When tetragonal potassium hexachlororuthenate(IV) (K2RuCl6) (space group I4/mmm, tetragonal) is calculated with r2SCAN+rVV10, the computed minimum direct energy gap is 0.41 eV.

When orthorhombic copper gallium oxide (CuGaO2) (space group Pna21, orthorhombic) is calculated with r2SCAN, the density is 5.76 g/cm3, the E_hull (compound itself excluded from the hull) is 174 meV/atom and the cohesive energy per atom is 4.44 eV per atom. Measurements on CuGaO2 (R-3m) find a density of 6.034 g/cm³ (X-ray).

When orthorhombic Ti2O7S (space group Cccm, orthorhombic) is calculated with HSE06, the magnetic moment is 0.00 Bohr magnetons per atom.

When Sc7Ni6Sb7 (space group R3) is calculated with PBE, the magnetic moment is 0.00 Bohr magnetons per atom.

We ran HSE06 on NaYMgF6 (space group P3) and found that its computed minimum direct energy gap is 9.67 eV.

We ran r2SCAN on hexagonal Bi3AuAg2Sr3 (space group P63/mmc, hexagonal) and found that its heat of formation is -0.76 eV per atom.

When tetragonal MgF2·4H2O (space group I4/m, tetragonal) is calculated with r2SCAN, the electronic contribution to the dielectric constant from r2SCAN is 1.97.

We ran HSE06 on MgPoO3 (space group P63) and found that its computed VBM–CBM gap is 4.79 eV.

We ran r2SCAN on cubic Be18Fe2MoV2 (space group Fd-3m, cubic) and found that its bulk modulus is 144 GPa.

When Ac2ZnZrO6 (space group R-3) is calculated with HSE06, the heat of formation is -3.12 eV per atom.

We ran a test of r2SCAN+U's magnetic order (no splitting calculated) on triclinic PdCo3F12 (space group P-1, triclinic) and found that its average altermagnetic splitting ⟨ΔE⟩ from HSE06 is 0.000 eV.

We ran PBE on cubic InPO3 (space group P-43m, cubic) and found that its atomic volume is 29.4 Å³/atom.